## Bi9 I2 (space group P21/m), geometry optimized at the r²SCAN level, axis convention b < a < c
r²SCAN with spin–orbit coupling + Boltzmann transport with a constant mean free path results
remark: not checked against measurements; without dispersion, so weakly bound layers or chains may lie too far apart
three-axis average of the transverse orbital MR at a field-mean free path product of 100 T nm: 3.6 %
three-axis average of the transverse orbital MR at a field-mean free path product of 1000 T nm: 100 %
three-axis-averaged longitudinal orbital magnetoresistance at Bλ = 100 T·nm: 2.6 %
three-axis-averaged longitudinal orbital magnetoresistance at Bλ = 1000 T·nm: 51 %

## KRh2P2 (space group I4/mmm), r2SCAN structure
HSE06 + Boltzmann transport with a constant mean free path results
remark: not checked against measurements
three-axis average of the transverse orbital MR at a field-mean free path product of 100 T nm: 0.76 %
three-axis average of the transverse orbital MR at a field-mean free path product of 1000 T nm: 29 %
three-axis-averaged longitudinal orbital magnetoresistance at Bλ = 100 T·nm: 0.27 %
three-axis-averaged longitudinal orbital magnetoresistance at Bλ = 1000 T·nm: 14 %

## hexagonal YPdAl (space group P-62m), r2SCAN-relaxed structure
r²SCAN with spin–orbit coupling + Boltzmann transport with a constant mean free path results
remark: not checked against measurements
three-axis average of the transverse orbital MR at a field-mean free path product of 100 T nm: 2.6 %
three-axis average of the transverse orbital MR at a field-mean free path product of 1000 T nm: 61 %
three-axis-averaged longitudinal orbital magnetoresistance at Bλ = 100 T·nm: 1.3 %
three-axis-averaged longitudinal orbital magnetoresistance at Bλ = 1000 T·nm: 27 %

## Ca3Rh8B6 (space group Fmmm), r2SCAN structure, axes a < b < c
r²SCAN with spin–orbit coupling + Boltzmann transport with a constant mean free path results
remark: not checked against measurements
three-axis average of the transverse orbital MR at a field-mean free path product of 100 T nm: 2.1 %
three-axis average of the transverse orbital MR at a field-mean free path product of 1000 T nm: 62 %
three-axis-averaged longitudinal orbital magnetoresistance at Bλ = 100 T·nm: 0.44 %
three-axis-averaged longitudinal orbital magnetoresistance at Bλ = 1000 T·nm: 9.4 %

## Ca7Tl3N2 (space group Cmmm), r2SCAN structure, axes c < a < b
LAK + Boltzmann transport with a constant mean free path results
remark: not checked against measurements
three-axis average of the transverse orbital MR at a field-mean free path product of 100 T nm: 3.0 %
three-axis average of the transverse orbital MR at a field-mean free path product of 1000 T nm: 49 %
three-axis-averaged longitudinal orbital magnetoresistance at Bλ = 100 T·nm: 0.66 %
three-axis-averaged longitudinal orbital magnetoresistance at Bλ = 1000 T·nm: 6.8 %

## Bi1 La2 O2 (space group I4/mmm), r2SCAN-relaxed structure
r²SCAN with spin–orbit coupling + Boltzmann transport with a constant mean free path results
remark: not checked against measurements
three-axis average of the transverse orbital MR at a field-mean free path product of 100 T nm: 0.41 %
three-axis average of the transverse orbital MR at a field-mean free path product of 1000 T nm: 22 %
three-axis-averaged longitudinal orbital magnetoresistance at Bλ = 100 T·nm: 0.067 %
three-axis-averaged longitudinal orbital magnetoresistance at Bλ = 1000 T·nm: 1.3 %

## As1 Pd3 (space group I-4), r2SCAN-relaxed structure
r²SCAN + Boltzmann transport with a constant mean free path results
remark: not checked against measurements
three-axis average of the transverse orbital MR at a field-mean free path product of 100 T nm: 3.0 %
three-axis average of the transverse orbital MR at a field-mean free path product of 1000 T nm: 88 %
three-axis-averaged longitudinal orbital magnetoresistance at Bλ = 100 T·nm: 1.1 %
three-axis-averaged longitudinal orbital magnetoresistance at Bλ = 1000 T·nm: 26 %

## La1 Rh3 Si2 (space group Imma), relaxed using the r2SCAN functional, c the shortest axis and b the longest
HSE06 + Boltzmann transport with a constant mean free path results
remark: not checked against measurements
three-axis average of the transverse orbital MR at a field-mean free path product of 100 T nm: 1.6 %
three-axis average of the transverse orbital MR at a field-mean free path product of 1000 T nm: 72 %
three-axis-averaged longitudinal orbital magnetoresistance at Bλ = 100 T·nm: 0.50 %
three-axis-averaged longitudinal orbital magnetoresistance at Bλ = 1000 T·nm: 11 %

## B1 Nb1 Ru1 (space group Pmma), r2SCAN-optimized geometry with lattice parameters b < c < a
PBEsol + Boltzmann transport with a constant mean free path results
remark: not checked against measurements
three-axis average of the transverse orbital MR at a field-mean free path product of 100 T nm: 1.8 %
three-axis average of the transverse orbital MR at a field-mean free path product of 1000 T nm: 56 %
three-axis-averaged longitudinal orbital magnetoresistance at Bλ = 100 T·nm: 0.70 %
three-axis-averaged longitudinal orbital magnetoresistance at Bλ = 1000 T·nm: 12 %

## Nb1 P1 Zr1 (space group Pnma), geometry optimized at the r²SCAN level, axis convention b < a < c
PBEsol + Boltzmann transport with a constant mean free path results
remark: not checked against measurements
three-axis average of the transverse orbital MR at a field-mean free path product of 100 T nm: 3.3 %
three-axis average of the transverse orbital MR at a field-mean free path product of 1000 T nm: 83 %
three-axis-averaged longitudinal orbital magnetoresistance at Bλ = 100 T·nm: 1.4 %
three-axis-averaged longitudinal orbital magnetoresistance at Bλ = 1000 T·nm: 24 %

## TiAl2 (space group I41/amd), r2SCAN structure
LAK + Boltzmann transport with a constant mean free path results
remark: not checked against measurements
three-axis average of the transverse orbital MR at a field-mean free path product of 100 T nm: 2.1 %
three-axis average of the transverse orbital MR at a field-mean free path product of 1000 T nm: 53 %
three-axis-averaged longitudinal orbital magnetoresistance at Bλ = 100 T·nm: 1.0 %
three-axis-averaged longitudinal orbital magnetoresistance at Bλ = 1000 T·nm: 27 %

## B4 Co1 Sc1 (space group Pbam), relaxed using the r2SCAN functional, c the shortest axis and b the longest
PBEsol + Boltzmann transport with a constant mean free path results
remark: not checked against measurements
three-axis average of the transverse orbital MR at a field-mean free path product of 100 T nm: 1.5 %
three-axis average of the transverse orbital MR at a field-mean free path product of 1000 T nm: 43 %
three-axis-averaged longitudinal orbital magnetoresistance at Bλ = 100 T·nm: 0.62 %
three-axis-averaged longitudinal orbital magnetoresistance at Bλ = 1000 T·nm: 15 %